Crystal & System & Method & Remark & Result \\
\hline
(101) surface of α-cristobalite SiO2 with 4.9 Q³ silanols/nm² & band of the C-C stretch of CH3 bonded to C (mixed with the rock of CH3 bonded to C; the 2nd highest in wavenumber of 3 such; one mode per cell) at the reacting site after the step O-H* + Mo(NtBu)2(NMe2)2 → O-Mo(NtBu)2(NMe2)* + HNMe2, simulation cell of 1.6 nm² & r²SCAN+rVV10 & such values missed their lab check in r2SCAN+rVV10; the product may have lower forms & harmonic wavenumber 922 cm-1; harmonic wavenumber with D in place of H 742 cm-1 \\
β-Si3N4(10-10) covered with NH2 (4.5 nm⁻²) and NH (4.5 nm⁻²) & band of the Hf-N stretch of N bonded to two C and Hf (mixed with the rock of CH3 bonded to N; 2 modes per cell) at the reacting site after the step N-H* + Hf(NMe2)4 → N-Hf(NMe2)3* + HNMe2, simulation cell of 1.3 nm² & r²SCAN+rVV10 & such values missed their lab check in r2SCAN+rVV10; the product may have lower forms; less sure, as it couples to atoms that were held & harmonic wavenumber (intensity-weighted mean) 525 cm-1; harmonic wavenumber with D in place of H 461 cm-1 \\